compound; space group; functional; remark; result
tetragonal MgZnBe2Te4; I-4; hybrid DFT (HSE06); -; "complexity factor of the holes in HSE06 1.7; hole mass in HSE06, in the lightest direction 0.51 mₑ; hole mass in HSE06, in the heaviest direction 0.51 mₑ; least vertical distance from the holes' band to the next, near its edge, in HSE06 0.01 eV; assured complexity factor of the holes in HSE06 1.7; assured density-of-states mass of the holes in HSE06 0.74 mₑ"
orthorhombic Sc37Si30S7; Immm; DFT (r2SCAN); -; formation energy -1.10 eV per atom
tetragonal Sc4Ir5Ga; P4/mmm; DFT (r2SCAN); -; volume 16.0 Å³ per atom
triclinic Ba31CaTi7SiN32 (100) surface; P1; DFT (r2SCAN); may be polar; surface energy 0.60 J/m²